| compound | space group | case | method | remark | result |
|---|---|---|---|---|---|
| ordered Sn0.25Si0.25Ge0.5 | P3m1 | under uniaxial strain of +3% in the [11-20] direction, other dimensions fixed | PBE | - | density of states within about 0.2 eV of the Fermi level 0.051 states/eV per atom |
| CrZrCN | R3m | - | PET-OMat-S (machine-learned potential) | not the ground state | lowest optical phonon at the zone centre (negative if imaginary) 150.7 cm⁻¹ |